Task: estimate the r2SCAN result for Li4Pd3 (space group I4/mmm).
Answer: imaginary part of the interband dielectric function at 0.5 eV 36, imaginary part of the interband dielectric function at 0.75 eV 16, imaginary part of the interband dielectric function at 1 eV 6.8, imaginary part of the interband dielectric function at 1.25 eV 8.3, imaginary part of the interband dielectric function at 1.5 eV 11 and imaginary part of the interband dielectric function at 2 eV 9.1

Q: What does r2SCAN give for Ni₅AuZn₄ (space group P4/mmm)?
A: The imaginary part of the interband dielectric function at 0.5 eV is 52, the imaginary part of the interband dielectric function at 0.75 eV is 52, the imaginary part of the interband dielectric function at 1 eV is 32, the imaginary part of the interband dielectric function at 1.25 eV is 25, the imaginary part of the interband dielectric function at 1.5 eV is 20 and the imaginary part of the interband dielectric function at 2 eV is 13.

Q: What does r²SCAN+rVV10 give for Ta2PtS6 (space group C2/m)?
A: The imaginary part of the interband dielectric function at 3 eV is 6.5 and the imaginary part of the interband dielectric function at 5 eV is 10.

Q: What does r2SCAN give for Sc₆Mg₂C (space group Fm3̄m)?
A: The imaginary part of the interband dielectric function at 0.5 eV is 49, the imaginary part of the interband dielectric function at 0.75 eV is 35, the imaginary part of the interband dielectric function at 1 eV is 41, the imaginary part of the interband dielectric function at 1.25 eV is 29, the imaginary part of the interband dielectric function at 1.5 eV is 19 and the imaginary part of the interband dielectric function at 2 eV is 12.

Q: What does r2SCAN give for FeCo (space group P4mm)?
A: The imaginary part of the interband dielectric function at 3 eV is 18 and the imaginary part of the interband dielectric function at 5 eV is 4.8.

Task: estimate the r2SCAN result for CaAu2Ga (space group R-3m).
Answer: imaginary part of the interband dielectric function at 0.5 eV 43, imaginary part of the interband dielectric function at 0.75 eV 25, imaginary part of the interband dielectric function at 1 eV 14, imaginary part of the interband dielectric function at 1.25 eV 9.3, imaginary part of the interband dielectric function at 1.5 eV 12 and imaginary part of the interband dielectric function at 2 eV 5.8

Q: What does r2SCAN give for TiNb4Mn5 (space group P4/mmm)?
A: The imaginary part of the interband dielectric function at 3 eV is 29 and the imaginary part of the interband dielectric function at 5 eV is 16.

Task: estimate the r2SCAN result for ZrTa4Ir5 (space group P4/mmm).
Answer: imaginary part of the interband dielectric function at 3 eV 26 and imaginary part of the interband dielectric function at 5 eV 14

Q: What does r2SCAN give for Ba₄AgIn (space group P4/mmm)?
A: The imaginary part of the interband dielectric function at 3 eV is 5.8 and the imaginary part of the interband dielectric function at 5 eV is 3.3.

Task: estimate the r2SCAN result for IrPd₃Sn₄ (space group Pm).
Answer: imaginary part of the interband dielectric function at 3 eV 14 and imaginary part of the interband dielectric function at 5 eV 9.1

Q: What does r2SCAN give for La₂TcPt₃Si₄ (space group P4̄m2)?
A: The imaginary part of the interband dielectric function at 3 eV is 11 and the imaginary part of the interband dielectric function at 5 eV is 9.8.

Task: estimate the r2SCAN result for Ca2Ni3Ga4 (space group Fmmm).
Answer: imaginary part of the interband dielectric function at 0.5 eV 107, imaginary part of the interband dielectric function at 0.75 eV 58, imaginary part of the interband dielectric function at 1 eV 46, imaginary part of the interband dielectric function at 1.25 eV 36, imaginary part of the interband dielectric function at 1.5 eV 30 and imaginary part of the interband dielectric function at 2 eV 18